DFT results

- Bi$_{6}$WO$_{12}$ in R$\bar{3}$, rhombohedral, (14$\bar{5}$0) surface: r²SCAN surface energy 0.28 J/m²
- BiGa$_{2}$S$_{4}$ in P4/nnc, tetragonal, (1 1 0) surface: r²SCAN surface energy 0.33 J/m²
- Gd$_{3}$BiO$_{3}$ in C2/m, monoclinic, (3 1 $\bar{2}$) surface: r2SCAN+rVV10 surface energy 0.90 J/m²
- Cu$_{2}$MgSnTe$_{4}$ in I$\bar{4}$2m, tetragonal, point defect $\mathrm{Ag_{i}}$: a hydrogen-like model (on r2SCAN+rVV10's band mass) (remark: a hydrogen-like estimate) defect's donor level, below the conduction-band bottom 0.03 eV, defect's deepest level, from the nearer band edge 0.03 eV
- RhBiSb in P2$_{1}$/c, monoclinic, (1 1 $\bar{1}$) surface: RPBE work function 3.98 eV
- Ac2InTe in Fm-3m, (211) surface: r²SCAN work function 2.94 eV
- PbGeS$_{2}$ in Pmc2$_{1}$, orthorhombic: DD-RSH-CAM with spin-orbit coupling theoretical band gap 1.07 eV
- MgBeSn$_{2}$P$_{4}$ in I$\bar{4}$, tetragonal, point defect $\mathrm{F_{i}}$: r2SCAN, against HSE06's band edges defect's donor level, below the conduction-band bottom 1.38 eV, defect's acceptor level, above the valence-band top 0.50 eV, defect's deepest level, from the nearer band edge 0.50 eV
- MgRuO$_{4}$ in Cmcm, orthorhombic: r²SCAN volume 12.9 Å³ per atom
- perovskite terbium scandate: r²SCAN density 6.79 g/cm³, energy above competing phases 4 meV/atom
- Gd$_{3}$Ni$_{6}$Ga$_{2}$ in Im$\bar{3}$m, cubic: r²SCAN density 9.13 g/cm³, energy above competing phases -11 meV/atom, cohesive energy 4.63 eV/atom, states at Fermi level 0.37 per eV per atom
- SrCaSi$_{3}$ in Cmcm, orthorhombic: r²SCAN volume 23.1 Å³ per atom
- Cu$_{4}$TiTe$_{4}$ in R3m, rhombohedral: r²SCAN bulk modulus 45 GPa
- Sr2Zr7O16 in R-3: r2SCAN+U, at the ground state's structure estimated depth of Ce³⁺'s 5d level below the conduction band 0.52 eV
- Y4ZrSi3 in P-31m: r²SCAN largest atomic moment 0.08 μB, magnetisation 0.01 T, size of the spin polarisation at Fermi level 9 %
- YAlC in P4/nmm, tetragonal: r²SCAN density 4.21 g/cm³, cohesive energy 5.54 eV/atom, states at Fermi level 0.216 per eV per atom
- Pd$_{2}$Cu$_{2}$H in P4/mmm, tetragonal: r2SCAN+rVV10 bulk modulus 178 GPa
- ScFe$_{48}$Sn$_{15}$ in Fmm2, orthorhombic: r²SCAN formation energy 0.07 eV per atom
- ThNbGe$_{2}$ in Pnma, orthorhombic: r2SCAN+rVV10 density 9.29 g/cm³, energy above competing phases 104 meV/atom, cohesive energy 5.93 eV/atom, states at Fermi level 0.57 per eV per atom
- Mg$_{3}$RhSn in Cmcm, orthorhombic: r²SCAN bulk modulus 73 GPa
- TiGeTe6 in C2/m, interstitial H: the study of a defect (r2SCAN+rVV10, against HSE06's band edges) defect's formation energy in mid-gap, under the growth that favours it 1.58 eV
- MgCl4 in R-3m: r2SCAN+U, scaled to measurement energy of Mn²⁺'s emission from r2SCAN+U 1.89 eV
- Ca$_{3}$EuO$_{4}$ in P4/mmm, tetragonal: r²SCAN volume 14.4 Å³ per atom
- Sc$_{23}$GaAl$_{40}$O$_{96}$ in C222, orthorhombic: r²SCAN magnetic moment 0.00 μB per atom